Compound & System & Theory & Remark & ¹⁷O C_Q [MHz] \\
\hline
amorphous InGaZnO4 quenched at 270 K/ps & O atom (bonded to 3 In and 1 Ga at 1.92 to 2.39 Å), melt-quench model no. 1, without defects & LAK on r²SCAN geometries & such values missed their lab check; a learned potential made the glass & 1.80 \\